Within r²SCAN+rVV10, Fm-3m CaO(100) on F-43m CdTe(100) is found to have a work per unit area to separate the interface into two free surfaces of 0.596 J/m^2, a shortest interatomic distance across the interface of 2.26 angstrom and an interface dipole (ID) of -1.81 eV.
Within r²SCAN+rVV10, RuP<sub>2</sub>(010) (Pnnm) covered by Nb<sub>3</sub>Si(110) (P4<sub>2</sub>/n) (remark: this method failed a lab check: work of separation) is found to have a work per unit area to separate the interface into two free surfaces of 4.23 J/m^2.
Within r²SCAN+rVV10, Zn<sub>2</sub>SnO<sub>4</sub>(100) (Imma) [spinel (110)] covered by SrCN<sub>2</sub>(11-20) (R-3m) is found to have a work per unit area to separate the interface into two free surfaces of 1.37 J/m^2, a shortest interatomic distance across the interface of 1.90 angstrom and an interface dipole (ID) of -0.686 eV.
CuGaSe<sub>2</sub>(110) (I-42d) covered by CaSnO<sub>3</sub>(001) (Pnma), coincidence cell 2 was studied in r²SCAN+rVV10, where its work per unit area to separate the interface into two free surfaces equals 1.12 J/m^2, its shortest interatomic distance across the interface equals 1.90 angstrom and its interface dipole (ID) equals -0.890 eV.
CaMoO<sub>4</sub>(101) (I4<sub>1</sub>/a) covered by AlN(10-10) (P6<sub>3</sub>mc), coincidence cell 2 was studied in r²SCAN+rVV10, where its work per unit area to separate the interface into two free surfaces equals 1.29 J/m^2, its shortest interatomic distance across the interface equals 1.82 angstrom and its interface dipole (ID) equals 1.97 eV.
Within r²SCAN+rVV10, V<sub>2</sub>AlC(0001) (P6<sub>3</sub>/mmc) covered by Ru(10-11) (P6<sub>3</sub>/mmc) is found to have a work per unit area to separate the interface into two free surfaces of 6.40 J/m^2, a shortest interatomic distance across the interface of 2.35 angstrom and a contact potential difference V<sub>CPD</sub> of 0.181 eV.
Within r²SCAN+rVV10, ScAlN<sub>2</sub>(010) (Pmc2<sub>1</sub>) [wurtzite (10-10)] covered by HfO<sub>2</sub>(001) (P4<sub>2</sub>/nmc) is found to have a work per unit area to separate the interface into two free surfaces of 2.28 J/m^2, a shortest interatomic distance across the interface of 2.06 angstrom and an interface dipole (ID) of 2.12 eV.
Within r²SCAN+rVV10, TbN(100) (Fm-3m) covered by HfO<sub>2</sub>(10-1) (P2<sub>1</sub>/c) is found to have a work per unit area to separate the interface into two free surfaces of 1.93 J/m^2, a shortest interatomic distance across the interface of 2.14 angstrom and an interface dipole (ID) of 0.466 eV.
Within r²SCAN+rVV10, Fe<sub>3</sub>C(110) (Pnma) covered by Ir(111) (Fm-3m), coincidence cell 2 is found to have a work per unit area to separate the interface into two free surfaces of 4.90 J/m^2, a shortest interatomic distance across the interface of 2.08 angstrom and a contact potential difference V<sub>CPD</sub> of 1.09 eV.
Within r²SCAN+rVV10, NbB(001) (Cmcm) covered by Au(111) (Fm-3m) is found to have a work per unit area to separate the interface into two free surfaces of 2.91 J/m^2, a shortest interatomic distance across the interface of 2.21 angstrom and a contact potential difference V<sub>CPD</sub> of 1.74 eV.
Within r²SCAN+rVV10, Fm-3m LiF(100) on Fm-3m KF(100) is found to have a work per unit area to separate the interface into two free surfaces of 0.281 J/m^2, a shortest interatomic distance across the interface of 1.96 angstrom and an interface dipole (ID) of 0.917 eV.
Within r²SCAN+rVV10, PbZrO<sub>3</sub>(001) (Pbam) covered by CsCl(110) (Pm-3m) is found to have a work per unit area to separate the interface into two free surfaces of 0.462 J/m^2, a shortest interatomic distance across the interface of 2.84 angstrom and an interface dipole (ID) of -1.03 eV.
Within r²SCAN+rVV10, BaSnO<sub>3</sub>(100) (Pm-3m) covered by KNiF<sub>3</sub>(100) (Pm-3m) is found to have a work per unit area to separate the interface into two free surfaces of 2.36 J/m^2, a shortest interatomic distance across the interface of 1.94 angstrom and an interface dipole (ID) of 1.57 eV.
Within r²SCAN+rVV10, Sb<sub>2</sub>Se<sub>3</sub>(101) (Pnma) covered by CaS(100) (Fm-3m), coincidence cell 2 is found to have a work per unit area to separate the interface into two free surfaces of 0.354 J/m^2, a shortest interatomic distance across the interface of 3.02 angstrom and an interface dipole (ID) of -0.536 eV.
Within r²SCAN+rVV10, ZnAs(100) (Pbca) covered by CdP<sub>2</sub>(100) (Pna2<sub>1</sub>) is found to have a work per unit area to separate the interface into two free surfaces of 0.941 J/m^2, a shortest interatomic distance across the interface of 2.38 angstrom and an interface dipole (ID) of -1.24 eV.
P63/mmc Li3P(0001) on P63/mmc SrCuAs(0001) was studied in r²SCAN+rVV10, where its work per unit area to separate the interface into two free surfaces equals 1.34 J/m^2, its shortest interatomic distance across the interface equals 2.41 angstrom and its interface dipole (ID) equals 0.127 eV.